gas-phase dissociation c-C5HF7 → C5HF6 (SMILES F[C]1C(F)=CC(F)(F)C1(F)F) + F, parent molecule: 1,3,3,4,4,5,5-heptafluorocyclopentene / B2GP-PLYP-D3(BJ)//ωB97X-D3(BJ) (remark: not checked against measurements) / bond dissociation energy at 0 K: 4.42 eV
OH-terminated amorphous Al2O3 (7.2 OH nm⁻²), reaction AlMe3 → AlMe2* + Me* (AlMe3 = trimethylaluminium) at a full inhibitor layer of bis(dimethylamino)dimethylsilane (bound by SiMe2(NMe2)2 + H* → SiC4H12N* + C2H7N; 1.8 per nm²), less one molecule per cell,, cell footprint 1.11 nm², gas pressure set to 10 Pa / transition-state theory on r2SCAN+rVV10 (remark: not checked against measurements; one patch of a glass that a learned potential made; the slab has a lower form; with estimated vibrations) / log10 A (s⁻¹), reaction from the adsorbed state, 250 °C: 12.8 / common logarithm of the forward reaction rate coefficient (per second, from the adsorbed state) at 250 °C: 8.8
NH_ads → H_ads + N_ads on CoAl(110), Al/Co-terminated / harmonic transition-state theory on RPBE//rev-vdW-DF2 / base-10 logarithm of the forward reaction rate constant in s⁻¹ at 200 °C: -0.1 / base-10 logarithm of the forward reaction rate constant in s⁻¹ at 300 °C: 2.3 / base-10 logarithm of the forward reaction rate constant in s⁻¹ at 400 °C: 4.0 / log10 of the reverse rate constant in s⁻¹ at 300 °C, per site at unit coverages: 0.9
silylation channel of the gas-phase ScBr3 + SiH2Cl2 reaction leading to Sc(SiHCl2)Br2 + HBr / ωB97M-V//ωB97X-D3(BJ) (remark: not checked against measurements) / ΔH of reaction at 298 K: 151.1 kJ/mol / ΔGr at 1 bar and 100 °C: 152.5 kJ/mol / ΔGr at 1 bar and 200 °C: 153.1 kJ/mol / ΔGr at 1 bar and 300 °C: 153.7 kJ/mol / ΔGr at 1 bar and 400 °C: 154.3 kJ/mol
amorphous mixed oxide of indium, gallium and zinc in the atomic proportions 1:3:6, O atom (bonded to 1 Ga and 2 Zn; 3.56 Å from the defect) at interstitial H (charge -1; as a hydroxyl; nearest metals Ga at 2.4 Å, Zn at 2.5 Å, Zn at 2.6 Å, Zn at 2.7 Å and Ga at 2.9 Å) / DFT-r2SCAN (remark: not checked against measurements; a learned potential made the glass; metals trap two of the electrons, and in HSE06 such forms are almost never as stable as charge +1; includes a lasting rearrangement of the glass; without the cell's charged background, about 0.2 eV higher per unit of positive charge; with the core hole its sign may differ) / O 1s binding energy shift without final-state effects, relative to the O average in the defect-free film: -0.71 eV / defect-induced initial-state shift in the O 1s binding energy of the same atom: 0.01 eV
wurtzite GaN with Ca on 16.7% of the cation sites and Ti on 16.7% of the cation sites, (0001) film at +2% biaxial strain, one quasi-random Ga32Ca8Ti8N48 cell / DFT-r2SCAN (remark: the same calculation in r2SCAN+rVV10 missed its lab check) / ordinary component of the high-frequency dielectric tensor, E ⊥ c: 6.12 / ε∞ parallel to c: 6.18
neutral B atom interacting with a neutral Mn atom in vacuum, collision: head-on, energy: CM frame, electronic state: lowest found / scalar-relativistic PBE0 (remark: not checked against measurements) / distance of closest approach at 1000 eV: 0.3113 Å / distance of closest approach at 3000 eV: 0.1898 Å
amorphous In2O3, In atom (neighbours O at 2.09, 2.11, 2.18, 2.26 and 2.47 Å; H at 1.83 Å; nearest metal In at 3.09 Å; 1.83 Å from the defect) at an O vacancy holding two H (charge 0; as two H on metals; the missing O was bonded to 4 In; nearest metals In at 1.8 Å, In at 2.4 Å, In at 2.5 Å, In at 3.1 Å and In at 3.7 Å) / r2SCAN ΔSCF (remark: not checked against measurements; a learned potential made the glass) / core-electron binding energy shift ΔCEBE of In 3d from the In mean in the defect-free film: -0.07 eV
(100)-oriented freestanding β-Ga2O3 (C2/m) film 8 cation layers thick, Miller indices referred to a 12.2 × 3.0 × 5.8 Å cell, clean surface / r2SCAN+rVV10 (remark: not checked against measurements) / γ_surf (mean of both faces): 0.89 J/m2 / energy relative to the bulk β (C2/m) phase: 122.6 meV per cation / magnitude of the vacuum-level step across the film: 0.00 eV
the gas-phase dissociation IrCl2Br → IrClBr + Cl / B2GP-PLYP-D3(BJ)//ωB97X-D3(BJ) (remark: not checked against measurements) / bond dissociation energy at 0 K: 2.59 eV
reaction Ta(CH3NCH2)(N(CH3)2)* → Ta(N(CH3)2)* + CH3NCH2* on Si-terminated TaSi2(10-12) / harmonic transition-state theory on optB88-vdW//rev-vdW-DF2 (remark: the same calculation in rev-vdW-DF2 missed its lab check on barriers; the saddle has no imaginary mode on a rigid slab; the barrier may be too low, as DFT didn't follow the whole path) / base-10 logarithm of the forward reaction rate constant in s⁻¹ at 200 °C: 0.1 / base-10 logarithm of the forward reaction rate constant in s⁻¹ at 300 °C: 2.4 / base-10 logarithm of the forward reaction rate constant in s⁻¹ at 400 °C: 4.0 / log10 of the reverse rate constant in s⁻¹ at 300 °C, per site at unit coverages: 3.1
splitting of surface-bound SiH3OC(CH3)(CHC(CH3)(O)) into surface-bound SiH2OC(CH3)(CHC(CH3)(O)) and one H adatom on the CsCl-type RuSi(110) slab terminated by Ru and Si / r2SCAN+rVV10//rev-vdW-DF2 (remark: the same calculation in rev-vdW-DF2 missed its lab check; it probably has a faster way to split) / transition-state energy relative to the gas-phase reactant: -2.06 eV